According to r2SCAN+rVV10, a reconstructed hydroxylated tetragonal SrTiO$_{3}$(001), SrO-terminated, with OH bridging two Sr and lattice OH, after replacing 6.6 OH per nm² by Cl (1.21 nm² cell) (remark: a rebuilt layer, which a real surface needn't reach) has a broken back-bond count per simulation cell of 7.
According to r2SCAN+rVV10, Br adsorbed on clean Mo(211), coverage 4.1 nm⁻² (0.97 nm² cell) (remark: r2SCAN+rVV10's magnetism here may be an artefact) has a broken back-bond count per simulation cell of 0.
According to r2SCAN+rVV10, initially clean, unterminated 4H-SiC(11$\bar{2}$0) after adsorbing 7.5 nm⁻² of I (1.07 nm² cell) has a broken back-bond count per simulation cell of 0.
At the r2SCAN+rVV10 level, the initially clean α-Al$_{2}$O$_{3}$(0001) surface with 2.9 O atoms per nm² each replaced by 2 Cl (1.37 nm² cell) (remark: a rebuilt layer, which a real surface needn't reach) shows a broken back-bond count per simulation cell of 5.